nitrogen substituting for oxygen near the interface of amorphous HfO2 on amorphous InGa3Zn2O8, z = 0.1 Å into a-InGa3Zn2O8 (z = 0 at interface 1), bonding neighbors: 2 Hf, 1 In
functional: HSE06
remark: one site in one model; the glass itself may hold the carrier; includes a wider rearrangement of the stack; not converged with the cell's size; this method missed its lab check
transition level above valence band of amorphous InGa3Zn2O8 (+5/+4): 1.95 eV
transition level below conduction band of amorphous InGa3Zn2O8 (+5/+4): 0.91 eV
transition level above valence band of amorphous HfO2 (+5/+4): 1.40 eV
transition level below conduction band of amorphous HfO2 (+5/+4): 4.16 eV
transition level above valence band of amorphous InGa3Zn2O8 (+4/+3): 2.46 eV
transition level below conduction band of amorphous InGa3Zn2O8 (+4/+3): 0.40 eV

aqueous cleavage of the Si-Sb bond of SiH2(OH)-SbH2 (a cluster model of antimony-doped silicon) by acid hydrolysis with H3O⁺, 1 M etchant, 3 more waters treated explicitly, associative channel
functional: LC-ωPBE-D3(BJ)/SMD//B3LYP-D4
remark: this method missed its lab check; probably too high, as the hydronium must stay beside the bond
Gibbs energy barrier at 25 °C (largest rise from the reactants or any minimum reached first): 99.3 kJ/mol
log10 of the Eyring rate per bond in s⁻¹ (25 °C, 1 mol/L of etchant): -4.6

amorphous InGaZnO4 with a low mass density of 5.53 g cm⁻³, O atom (neighbours Zn at 1.89 Å (which has 4 O), Zn at 1.94 Å (4 O), In at 2.19 Å (6 O), In at 2.21 Å (5 O)), quenched structure 5, no defects, broadening of 1 eV, energy axis shifted so the ZnO peak matches experiment
functional: r2SCAN with half a core hole
remark: such values missed their lab check; a learned potential made the glass
onset of the O K-edge absorption (where the cross-section reaches 0.25 Mb): 531.52 eV
centroid of the O K-edge absorption (over 528 to 548 eV): 538.89 eV
peak energy of the O K-edge absorption (1st of 3 peaks): 534.4 eV
peak energy of the O K-edge absorption (2nd of 3 peaks): 537.2 eV
peak energy of the O K-edge absorption (3rd of 3 peaks): 541.2 eV

β-Si3N4(0001) with 6.0 NH2 and 6.0 NH per nm², etch step (*N)GeF3 + HF(g) → *NH + GeF4(g) (HF breaking the last Ge-N back bond; once the site has reacted with 2 HF; Ge in place of the reacting Si atom; the site also has a dative bond to *NH; the site also has a dative bond to *NH2), 1.50 nm² cell
functional: HSE06-D3(BJ)//r2SCAN+rVV10
remark: not checked against measurements; other bonds change too; the reference surface relaxed to a lower form
reaction energy (from the separated reactants to the separated products): 0.63 eV

alpha-quartz silicon dioxide (P3221), substitutional magnesium impurity at the silicon site next to a substitutional tin impurity at the silicon site, charge -1, spin 1/2, about C1 symmetry, nucleus: Si with 4 O at 1.60 to 1.63 Å, 3.37 Å from the atom with the most spin
functional: PBEsol on HSE06 geometries
remark: HSE06, which gave the structure, may spread the hole too far; the isotropic part lacks core polarization
isotropic ²⁹Si hyperfine coupling a: 14.2 MHz
axial ²⁹Si hyperfine coupling b (A∥ = a + 2b): -1.77 MHz

cobalt disilicide (Fm-3m), interstitial fluorine, lowest-energy F interstitial, CN = 2 Si, off-lattice displacement of host Co
functional: r²SCAN
Bader charge of F: -0.98 e
Bader volume of F: 10.7 Å³

4H-SiC (P63mc), vanadium (V, which isn't a vacancy) on Si's site, 4H polytype, charge -1, spin 1, on the quasi-cubic site of Si, about C3v symmetry, nucleus: V with 4 C at 2.02 to 2.06 Å, part of the defect and with the most spin
functional: r2SCAN on HSE06 geometries
remark: transition-metal guests' couplings missed their lab check; the orbital term is left out, and may be large
isotropic ⁵¹V hyperfine coupling a: -19.1 MHz
axial ⁵¹V hyperfine coupling b (A∥ = a + 2b): 6.04 MHz

SiO2 on Si(110), Si atom (bonded to 3 Si at 2.33 to 2.38 Å; 2.1 Å from the defect's centre; 3.0 Å into the Si from the interface) at a Si vacancy (charge -2; 2.9 Å into the Si from the interface) in a stack
functional: PBEsol ΔSCF on HSE06 geometries
remark: atoms' shifts narrowly missed their lab check; one small model of the interface; the frozen core made Si's shifts 12% too large in test molecules
core-level Si 2p binding-energy shift (relative to the mean line inside the Si without the defect): -1.16 eV
initial-state part of the Si 2p shift (relative to the mean line inside the Si without the defect): -1.04 eV
final-state (screening) part of the Si 2p shift (relative to the mean line inside the Si without the defect): -0.12 eV

monoclinic hafnium dioxide, substitutional niobium impurity at the hafnium site next to interstitial fluorine, charge -2, spin 1, about C1 symmetry, nucleus: Hf with 7 O at 2.01 to 2.27 Å, 3.37 Å from the atom with the most spin
functional: DD-PBE0 on HSE06 geometries
remark: hardly checked against measurements for such a metal; the isotropic part lacks core polarization
isotropic ¹⁷⁷Hf hyperfine coupling a: 6.92 MHz
axial ¹⁷⁷Hf hyperfine coupling b (A∥ = a + 2b): -0.16 MHz

the reaction IrCp(CO)2* + O* → Ir(CO)2* + cyclo[CH(O)CHCHCHCH]* on Ir(100)
functional: harmonic transition-state theory on rev-vdW-DF2
remark: this method missed its lab check on barriers; an adsorbate's ring lies on the surface, and has nearly left its metal; a much lower path may exist
log10 of the forward rate constant in s⁻¹ (200 °C, per site at unit coverages): -3.2
log10 of the forward rate constant in s⁻¹ (300 °C, per site at unit coverages): -0.2
log10 of the forward rate constant in s⁻¹ (400 °C, per site at unit coverages): 1.9

bare Rh(111), band of the Mo-Cl stretch of Cl bonded to Mo (one mode per cell) at the reacting site after the step MoO2Cl2 → MoO2Cl* + Cl*, 1.0 nm² cell
functional: r2SCAN+rVV10
remark: not checked against measurements; the product may have lower forms
infrared intensity (per cell, field normal to the surface): 41 km/mol

added Zn atom in borophosphosilicate glass, 3 B + 2 P per 14 Si, q = 0, ensemble mean over amorphous models, lowest-energy site in each
functional: r²SCAN
remark: this method missed its lab check; the glass is a bond-switching model
distance from Zn to its nearest atom: 1.85 Å

amorphous mixed oxide of indium, gallium and zinc in the atomic proportions 1:4:1, O atom (bonded to 3 Ga; 3.43 Å from the defect) at an O vacancy holding one H (charge +1; as H on metal; the missing O was bonded to 2 Ga and 1 Zn; nearest metals Ga at 1.7 Å, Ga at 2.2 Å, Zn at 2.7 Å, Ga at 2.9 Å and Ga at 3.5 Å)
functional: r²SCAN
remark: not checked against measurements; a learned potential made the glass; without the cell's charged background, about 0.2 eV higher per unit of positive charge; with the core hole its sign may differ
initial-state O 1s binding-energy shift (relative to its element's mean in the defect-free film): -0.16 eV
initial-state O 1s binding-energy shift (relative to the same atom without the defect): 0.11 eV

hafnium mononitride (Fm-3m), V_Hf–Br complex
functional: r²SCAN
remark: not checked against measurements; the small cell strains the interstitial, raising its energy
log10 of the vacancies per host atom needed to trap half of the Br (100 °C): -68.6
log10 of the vacancies per host atom needed to trap half of the Br (400 °C): -38.2
log10 of the vacancies per host atom needed to trap half of the Br (800 °C): -24.2

alpha-aluminium oxide, substitutional rhodium impurity at the aluminum site, charge +1, spin 1/2, about C1 symmetry, nucleus: O with 3 Al at 1.86 to 2.01 Å and 1 Rh at 1.95 Å, 1.95 Å from the atom with the most spin
functional: PBEsol on HSE06 geometries
isotropic ¹⁷O hyperfine coupling a: -4.49 MHz
axial ¹⁷O hyperfine coupling b (A∥ = a + 2b): -12.6 MHz
quadrupole coupling eQVzz/h of ¹⁷O: -4.42 MHz
net spin on the atom (in its Voronoi cell): 0.074 electrons

the gas-phase protolysis BCl3 + CH3CH2OH → BCl2OCH2CH3 + HCl
functional: ωB97M-V//ωB97X-D3(BJ)
reaction enthalpy at 298 K: -71.0 kJ/mol
Gibbs energy of reaction at 100 °C and 1 bar: -66.1 kJ/mol
Gibbs energy of reaction at 200 °C and 1 bar: -64.4 kJ/mol
Gibbs energy of reaction at 300 °C and 1 bar: -62.7 kJ/mol
Gibbs energy of reaction at 400 °C and 1 bar: -61.1 kJ/mol

amorphous mixed oxide of indium, gallium and zinc in the atomic proportions 2:1:2, O atom (bonded to 2 In and 2 Zn; 3.14 Å from the defect) at an O vacancy holding one H (charge -1; as H on metal; the missing O was bonded to 1 In, 1 Ga and 1 Zn; nearest metals Ga at 1.5 Å, Zn at 1.9 Å, In at 2.0 Å, Zn at 3.4 Å and Zn at 3.7 Å)
functional: HSE06 on r2SCAN geometries
remark: such values missed their lab check; a learned potential made the glass; it may ionize in a larger cell; metals trap two of the electrons, and in HSE06 such forms are almost never as stable as charge +1
quadrupole coupling C_Q of ¹⁷O: 2.06 MHz

single layer of MoS2, one impact of a neutral 25 eV F atom, incident normally, aimed 0.1 Å from the top Mo atom, path 1.77 Å from an outermost S and 1.80 Å from another outermost S, slab at 0 K, depth is distance below the host's highest atom, negative above it
functional: r2SCAN molecular dynamics
remark: one trajectory, not a mean
depth of the projectile (at 0.6 fs): -2.76 Å
depth of the projectile (at 4.5 fs): -2.13 Å
depth of the projectile (at 8.4 fs): -1.50 Å
depth of the projectile (at 12.4 fs): -0.87 Å
depth of the projectile (at 16.6 fs): -0.25 Å
depth of the projectile (at 22.2 fs): 0.32 Å

F⁻ attack on a Ga(OH)2(H2O)-OGa(OH)2(H2O) cluster representing Ga2O3 with Ga–O bond rupture in aqueous medium, 3 extra explicit H2O, [etchant] = 1 M, incoming ligand coordinates to the metal first
functional: ωB97M-V/SMD//B3LYP-D4
remark: this method missed its lab check; the metal has fewer neighbors than in many solids, so may react far more easily than its film; the metal may hold too few waters; ωB97M-V's barriers on metals are below measured ones; forms with a further bridge, which can be much lower, were left out
gas-phase electronic part of the Gibbs energy barrier at 25 °C: 13.3 kJ/mol
continuum solvation part of the Gibbs energy barrier at 25 °C: 8.8 kJ/mol
zero-point part of the Gibbs energy barrier at 25 °C: -1.1 kJ/mol
thermal enthalpy part of the Gibbs energy barrier at 25 °C: -3.1 kJ/mol
entropic (-TΔS) part of the Gibbs energy barrier at 25 °C: 6.7 kJ/mol

AlN(0001), with OH on three in four of the top Al atoms and H2O on the rest, after adsorbing 8.0 HF per nm², 1.00 nm² cell
functional: r2SCAN+rVV10
remark: a rebuilt layer, which a real surface needn't reach; the polar slab has an unscreened field; the starting surface has a lower form
mean Bader charge before the modification (surface Al bonded to 1 F of the added atoms): 2.52 e
mean Bader charge after the modification (surface Al bonded to 1 F of the added atoms): 2.54 e
mean length of the intact back bonds to N before the modification (surface Al bonded to 1 F of the added atoms): 1.879 Å
mean length of the intact back bonds to N after the modification (surface Al bonded to 1 F of the added atoms): 1.892 Å

amorphous ternary oxide containing gallium and zinc in a mole ratio of 5 to 1, O atom (bonded to 3 Ga; 3.64 Å from the defect) at an O vacancy (charge +2; the missing O was bonded to 3 Ga; nearest metals Ga at 1.8 Å, Ga at 2.4 Å, Ga at 2.6 Å, Ga at 2.9 Å and Ga at 3.3 Å)
functional: r²SCAN
remark: such values missed their lab check; a learned potential made the glass; includes a lasting rearrangement of the glass
quadrupole coupling C_Q of ¹⁷O: 6.02 MHz
field-gradient asymmetry η: 0.31

clean, distorted cubic TaN(100) surface, surface Ta atom (bonded to 5 N, and to Cl of the adsorbate; 0.7 Å below the adsorbate-free surface's top heavy atom) beside reacted MoOCl4 (split into Cl4Mo (on N and Ta) and O (on Ta)), surface coverage 0.65 nm⁻²
functional: RPBE ΔSCF on r2SCAN+rVV10 geometries
remark: its lab check passed, but had no case like this; the thin slab distorts; the surface is metastable, as it has a lower form; the slab is probably too thin, so it may be 0.4 eV off; its calibration, in a metal, may not carry over; other products may be lower
core-level Ta 4f7/2 binding energy (from the Fermi level, calibrated to one measured line): 23.87 eV

Au at the fcc Cu Σ17(410)[001] symmetric tilt grain boundary, solute concentration at the boundary of 1 atom/0.79 nm²
functional: r²SCAN
remark: only its sign was checked against measurements
Rice-Wang change in the work of separation per solute atom (negative if embrittling) (solute at its most stable site on either fracture surface): 0.06 eV
change in the work of separation per area (solute at its most stable site on either fracture surface): 0.01 J/m²

surface reaction MoO2Cl2_ad → MoOCl2_ad + O_ad on Si-terminated Mo3Si(110) in the presence of 14.8 coadsorbed H per nm², 1.35 nm² of surface per periodic cell
functional: RPBE//rev-vdW-DF2
remark: the layer rearranges into a higher form than its reference, and a lower one may exist; an adsorbed state may be short-lived; a lower path, on which other bonds change too, may exist
activation barrier from the adsorbed reactant: 0.87 eV